DFT results

With optB86b-vdW, we obtain for MoSSe bilayer at 50% of the way from AbA BcB to AbA CaC stacking, upper layer S-Mo-Se and lower layer Se-Mo-S (bottom to top) (biaxially strained by +2%, stacking written from the bottom layer up, anion sites capitalized) (remark: not checked against measurements; sensitive to the choice of valence shells) an energy relative to AbA BcB stacking of 18.04 meV per unit cell and an interlayer spacing between the facing atomic planes of 3.081 Å.